DFT results

orthorhombic Mn-Co-Au compound MnCo2Au (#25), (1 1 0) facet, slab thickness = 8.6 Å / PBE / mean nearest-neighbour (NN) spacing: 2.460 Å / slab thickness between the outermost nuclei: 6.687 Å / min. internuclear distance: 2.319 Å